Within r2SCAN, a hexagonal HgZr4N3(10-10) slab (P63/mmc, #194) is found to have a work function of 3.22 eV.
Within r2SCAN, an orthorhombic La2RuN3(103) slab (Immm, #71) is found to have a work function of 3.65 eV.
a hexagonal HfTiCu(21-30) slab (P63/mmc, #194) was studied in r2SCAN, where its work function equals 3.85 eV.
a monoclinic La2BC(100) slab (C2/m, #12) was studied in PBEsol, where its work function equals 2.78 eV.
an orthorhombic YTaN2(011) slab (Pnma, #62) was studied in r2SCAN, where its work function equals 2.42 eV.
a tetragonal KIn4(101) slab (I4/mmm, #139) was studied in r2SCAN, where its work function equals 2.94 eV.
Within r2SCAN, a tetragonal Pt3Al(101) slab (P4/mbm, #127) is found to have a work function of 5.18 eV.
Within r2SCAN, the (001) surface of La3Ni8P8 (P4/mmm) (no spin) is found to have a work function of 5.14 eV.
Within r2SCAN, a trigonal Ti6N7(0001) slab (P-3m1, #164) is found to have a work function of 6.83 eV.
a tetragonal Hf2IrN2(001) slab (I4/mmm, #139) was studied in r2SCAN, where its work function equals 2.13 eV.
a monoclinic Zr5Pd5Cu2Au8(20-1) slab (P2/c, #13) was studied in r2SCAN, where its work function equals 4.38 eV.
an orthorhombic Pd3Ge(111) slab (Pnma, #62) was studied in r2SCAN, where its work function equals 4.61 eV.
Within r2SCAN, an orthorhombic Ba2Sr3NiCu4(041) slab (Cmcm, #63) is found to have a work function of 2.37 eV.
Within r2SCAN, the (01-18) surface of Hf4ReMnIr2 (R-3m) (no spin) is found to have a work function of 4.49 eV.
The (103) surface of LaCu4P3 (P4/nmm) was studied in r2SCAN, where its work function equals 3.59 eV.
a tetragonal TiNiPd(001) slab (P4/nmm, #129) (NM calculation) was studied in r2SCAN, where its work function equals 4.52 eV.
an orthorhombic Pd2Pt3Al2(010) slab (Ibam, #72) was studied in r2SCAN, where its work function equals 4.76 eV.
an orthorhombic Ca2NiSi3(011) slab (Fddd, #70) (NM calculation) was studied in PBEsol, where its work function equals 3.80 eV.
Within r2SCAN, a triclinic Ta2Mo16H3Te24(100) slab (P-1, #2) is found to have a work function of 4.90 eV.
Within r2SCAN+rVV10, the (213) surface of Pt2Si (I4/mmm) is found to have a work function of 5.22 eV. In the lab, Pt2Si (I4/mmm) shows a work function of 5.6 eV.
an orthorhombic GeIrO4(100) slab (Cmmm, #65) was studied in r2SCAN, where its work function equals 6.11 eV.
Within r2SCAN, a trigonal Co3Al2Si(10-12) slab (P-3m1, #164) is found to have a work function of 4.81 eV.
a monoclinic ZrAsP(10-1) slab (C2/m, #12) was studied in r2SCAN, where its work function equals 4.74 eV.
The (103) surface of Co7Ge2 (P21/m) was studied in r2SCAN, where its work function equals 4.78 eV.
a rhombohedral BaYb4Te5(0001) slab (R-3m, #166) was studied in r2SCAN+rVV10, where its work function equals 2.39 eV.
Within r2SCAN, a cubic HfNi3(211) slab (Pm-3m, #221) (NM calculation) is found to have a work function of 4.21 eV.
an orthorhombic HfTi2Al(110) slab (Cmcm, #63) was studied in r2SCAN, where its work function equals 3.60 eV.
Within r2SCAN+rVV10, a trigonal Sc6HfZr2N6(2-1-12) slab (P-31m, #162) is found to have a work function of 2.72 eV.
a monoclinic PdPt3Pb4(102) slab (P21/m, #11) was studied in r2SCAN, where its work function equals 4.03 eV.
a hexagonal Ta2SiC(10-10) slab (P63/mmc, #194) was studied in r2SCAN, where its work function equals 4.03 eV.
Within r2SCAN, a tetragonal NdNi2Ge2(105) slab (I4/mmm, #139) (NM calculation) is found to have a work function of 3.74 eV.
The (011) surface of Ni4Ge3Si (P21/m) (no spin) was studied in r2SCAN, where its work function equals 4.68 eV.